Calculated properties

| formula | symmetry | system | method | remark | result |
|---|---|---|---|---|---|
| bare tungsten(110) | - | reaction HfCp(NMe2)3 → C11H22HfN3* + H* (by C-H scission; HfCp(NMe2)3 = (cyclopentadienyl)tris(dimethylamido)hafnium) at a full inhibitor layer of pyrrole (bound by pyrrole → C4H4N* + ½ H2; 4.7 per nm²), 1.48 nm² of surface per supercell | r2SCAN+rVV10 | not checked against measurements; a product has no bond to the surface, and might desorb | reaction energy (from the separated reactants to the adsorbed products) -0.18 eV |
| zinc-blende GaAs | F-43m | vacancy of As, in its lowest form at each charge | hybrid DFT (HSE06) | - | change in formation energy at a hydrostatic volume change of -1.5% (charge -1, Fermi level at the valence band top) -184 meV; change in formation energy at a hydrostatic volume change of +1.5% (charge -1, Fermi level at the valence band top) 163 meV; change in formation energy at -2% biaxial strain in the (001) plane in the most favourable orientation (charge -1, Fermi level at the valence band top) -774 meV; change in formation energy at +2% biaxial strain in the (001) plane in the most favourable orientation (charge -1, Fermi level at the valence band top) -76 meV; change in formation energy at -1% strain under uniaxial stress along [110] in the most favourable orientation (charge -1, Fermi level at the valence band top) -219 meV; change in formation energy at +1% strain under uniaxial stress along [110] in the most favourable orientation (charge -1, Fermi level at the valence band top) -18 meV |
| neutral Ar atom interacting with a neutral In atom in vacuum | - | lowest-energy state found, zero impact parameter, as a function of c.m. collision energy | scalar-relativistic PBE0 | not checked against measurements | distance of closest approach (at 1000 eV) 0.588 Å; distance of closest approach (at 3000 eV) 0.397 Å |
| gaseous YH2(NH2)⁺ | - | doublet, rearranged, cation of: amidodihydridoyttrium | ωB97X-D3(BJ) | - | shortest Y-H distance 1.908 Å; Y-N distance 2.402 Å |
| non-crystalline In–Ga–Zn oxide with [In]:[Ga]:[Zn] = 1:2:1 | - | Ga atom (bonded to 4 O; 3.99 Å from the defect) at an O vacancy holding one H (charge -1; as H on metal; the missing O was bonded to 2 In and 1 Ga; nearest metals Ga at 1.6 Å, In at 1.9 Å, In at 2.3 Å, In at 3.2 Å and Zn at 3.3 Å) | DFT (r2SCAN) | not checked against measurements; a learned potential made the glass; metals trap two of the electrons, and in HSE06 such forms are almost never as stable as charge +1; without the cell's charged background, about 0.2 eV higher per unit of positive charge; with the core hole its sign may differ | initial-state Ga 1s binding-energy shift (relative to its element's mean in the defect-free film) -0.05 eV; initial-state Ga 1s binding-energy shift (relative to the same atom without the defect) 0.08 eV |
| lone Mo adatom on two epitaxial Cu monolayers strained to the in-plane lattice of the underlying Ir(111) | - | - | r2SCAN+rVV10 | functionals disagree on its spin; the added element's arrangement is assumed | distance to the nearest Cu atom (at the easiest hop's saddle) 2.52 Å; height above the clean surface's outermost atom (at the easiest hop's saddle) 1.92 Å; Bader charge (at the easiest hop's saddle) 0.33 e; magnitude of its Hirshfeld spin moment (at the easiest hop's saddle) 4.17 μB |
| Cu adatom on freestanding pristine 1H-MoS2 monolayer, biaxially stretched by 6% | - | saddle-point geometry for through-sheet diffusion | r2SCAN+rVV10 | - | deformation energy of the sheet 2.57 eV |
| a-Al2O3 (7.2 F/nm²) | - | C atom (bonded to 2 C and N) of intact adsorbed aniline, θ = 0.90 nm⁻² | PBEsol ΔSCF on r2SCAN+rVV10 geometries | its lab check passed, but had no case like this; one small patch, and a learned potential made the glass; the surface is metastable, as it has a lower form; a bond of the surface opens | core-level C 1s binding energy (from the vacuum level of the adsorbate-free surface, calibrated to one measured line) 292.26 eV |
| MoSi2(112) (tetragonal, Si termination) with Mg on one top-plane Si site | - | - | rev-vdW-DF2 | - | height of Mg above the clean surface's top atoms 0.41 Å; displacement of Mg from the lattice site 0.46 Å; distance from Mg to the nearest Si 2.75 Å; distance from Mg to the nearest Mo 2.75 Å; Bader charge of Mg 1.31 e; largest displacement of a host atom 0.18 Å |
| amorphous In-Ga oxide (In:Ga = 3:1) | - | O atom (bonded to 4 In; to 3 In without the defect; 3.99 Å from the defect) at interstitial H (charge -1; as H on metal; nearest metals In at 1.8 Å, In at 1.9 Å, Ga at 2.8 Å, Ga at 3.2 Å and In at 3.5 Å) | HSE06 on r2SCAN geometries | such values missed their lab check; a learned potential made the glass; usually not the lowest form at this charge | quadrupole coupling C_Q of ¹⁷O -3.13 MHz |
| Pca2₁ HfO2 with La on 12.5% and Ta on 12.5% of the cation sites | - | zero external stress, one Hf24La4Ta4O64 SQS supercell, one domain, index 1 for the long axis and 3 for the polar axis, pointing along P relative to fluorite | r2SCAN+rVV10 | not checked against measurements; the polar phase is strongly distorted | elastic constant C11 199 GPa; elastic constant C22 350 GPa; elastic constant C33 328 GPa; elastic constant C23 124 GPa; elastic constant C13 59 GPa; elastic constant C12 84 GPa |
| Ir in place of one Ni atom 4.2 Å below the Al/Ni-terminated NiAl(110) surface | - | - | r2SCAN+rVV10 on rescaled rev-vdW-DF2 geometries | the same calculation in rev-vdW-DF2 missed its lab check on pure metals | substitution energy (Ir taken from solid Ir, Ni returned to ferromagnetic solid Ni) -0.54 eV |